Calculated properties

low-density a-InGaZnO$_4$ (ρ = 4.75 g/cm³), O atom (bonded to 2 In and 2 Zn at 1.99 to 2.18 Å), pristine structure from quench run 7 by LAK on r²SCAN geometries (remark: such values missed their lab check; a learned potential made the glass) => C_Q (e²qQ/h) of ¹⁷O 2.56 MHz